With r2SCAN+rVV10, we obtain for Bi2PbTeSe3 (space group P21/m) a formation energy per atom of -0.4 eV per atom.

Calculations on Mg15TaSi16O48 (space group Cm) with r²SCAN yield a formation energy per atom of -2.8 eV per atom.

With r²SCAN, we obtain for Nb2Hf3As3 (space group P63/mcm) a formation energy per atom of -0.8 eV per atom.

With r²SCAN, we obtain for ZrTi2Co3 (space group P4/mmm) a formation energy per atom of -0.4 eV per atom.

With r2SCAN+rVV10, we obtain for Bi3SbTe6 (space group P21/m) a formation energy per atom of -0.2 eV per atom.

With r2SCAN+rVV10, we obtain for In3SbTe3 (space group Cm) a formation energy per atom of -0.3 eV per atom.

Calculations on GaCo4Fe (space group P3m1) with r²SCAN yield a formation energy per atom of -0.1 eV per atom.

With r²SCAN, we obtain for CsZnP (space group P4/nmm) a formation energy per atom of -0.5 eV per atom.

With r²SCAN, we obtain for Gd10S19 (space group P42/n) a formation energy per atom of -2.1 eV per atom.

With r2SCAN+rVV10, we obtain for ZnNi8 (space group Immm) a formation energy per atom of 0.0 eV per atom.

Calculations on C14 Laves phase Re2Dy with r²SCAN yield a formation energy per atom of -0.3 eV per atom.

Calculations on Sc5GeS5 (space group C2/m) with r²SCAN yield a formation energy per atom of -2.0 eV per atom.

Calculations on Ho3ONSe2 (space group C2/m) with r²SCAN yield a formation energy per atom of -2.6 eV per atom.

With r2SCAN+rVV10, we obtain for YGd3O6 (space group R-3) a formation energy per atom of -3.8 eV per atom.

Calculations on DyKS2 (space group R-3m) with r2SCAN+rVV10 yield a formation energy per atom of -2.2 eV per atom.

Calculations on NiFe3N (space group Pm-3m) with r2SCAN+rVV10 yield a formation energy per atom of -0.1 eV per atom.

Calculations on Al5ZnIr6 (space group Cmmm) with r²SCAN yield a formation energy per atom of -1.0 eV per atom.

Calculations on Sn3Pd5La (space group Cmcm) with r²SCAN yield a formation energy per atom of -0.6 eV per atom.

Calculations on Sc24CrSe24S23 (space group P1) with r²SCAN yield a formation energy per atom of -1.7 eV per atom.

Calculations on CoSn-type TlPt with r²SCAN yield a formation energy per atom of -0.2 eV per atom.

Calculations on podlesnoite (BaCa2C2O6F2) with r²SCAN yield a formation energy per atom of -2.9 eV per atom.

With r2SCANh, we obtain for Al3LuC3 (space group P63/mmc) a formation energy per atom of -0.5 eV per atom.

With r²SCAN, we obtain for Sc2CaO (space group R-3m) a formation energy per atom of -1.4 eV per atom.

With r²SCAN, we obtain for ZnNi2Ra (space group Pmma) a formation energy per atom of 0.0 eV per atom.

With r2SCAN+rVV10, we obtain for MgLaSi (space group I4/mmm) a formation energy per atom of -0.6 eV per atom.

With r²SCAN, we obtain for HfTa2C2 (space group Immm) a formation energy per atom of -0.8 eV per atom.

With HSE, we obtain for Nb8ScCo7Sr16O48 (space group Fm-3m) a formation energy per atom of -2.7 eV per atom.

With r²SCAN, we obtain for ordered Mg0.5Cd0.5SnP2 (space group I-4) a formation energy per atom of -0.3 eV per atom.

Calculations on NpSc2O6 (space group P42/mnm) with r²SCAN yield a formation energy per atom of -3.5 eV per atom.

Calculations on H-type La2Si2O7 (space group P-1) with SCAN yield a formation energy per atom of -3.5 eV per atom.

Calculations on GaCo5Mn6 (space group Cmmm) with r²SCAN yield a formation energy per atom of -0.2 eV per atom.

With GGA-PBEsol, we obtain for CuAl2-type iron digermanide a formation energy per atom of -0.2 eV per atom.